Simulation summary

| Crystal | Case | Theory | Remark | Result |
|---|---|---|---|---|
| α-cristobalite SiO2(101) with 4.9 Si-H per nm² | etch step (*O)3SiH + H2O(g) → (*O)3Si(OH) + H2(g) (H2O replacing H), in-plane cell area of 1.63 nm² | HSE06-D3(BJ)//r2SCAN+rVV10 with a ωB97M-V cluster correction | r2SCAN+rVV10 missed its lab check on barriers | barrier height ΔE‡ above the adsorbed pre-reaction complex 1.69 eV; barrier height relative to the separated reactants 1.50 eV; backward barrier from the surface-bound products 2.58 eV; overall reaction barrier, taken as the greatest climb from any state to a later one on the energy profile including desorption 1.69 eV |
| O-deficient orthorhombic Pca2_1 Hf0.5Zr0.5O2 with uncompensated vacancies on 3.12% of the O sites | zero external stress, single Hf16Zr16O62 SQS cell, concerted ferroelectric switching by O migration across the cation layers via Pbcm | r²SCAN | not checked against measurements | barrier height for polarization switching 143.7 meV per formula unit; reaction energy of polarization switching, E_final − E_initial, without dopant rearrangement 0.7 meV per formula unit; spontaneous polarisation along c, taken as half the switched charge 67.0 μC cm⁻² |
| tetragonal pentatantalum trisilicide | - | RPBE//rev-vdW-DF2 | - | enthalpy of formation at 298 K (harmonic approximation) -0.602 eV per atom |
| zinc blende silicon carbide | W on the Si site (W_Si) | HSE | - | shortest W–C bond length, q = +2 1.94 Å; magnitude of the W displacement from its lattice site for defect charge +2 0.01 Å; shortest W–C bond length, q = +1 1.98 Å; magnitude of the W displacement from its lattice site for defect charge +1 0.01 Å; shortest W–C bond length, q = 0 2.02 Å; magnitude of the W displacement from its lattice site for defect charge 0 0.02 Å |